Calculated properties

* BaMg2P2 [P-3m1, #164], +0.75% biaxial strain in the (0001) plane: LDA hole eff. mass (directional harmonic avg.) 0.329 m₀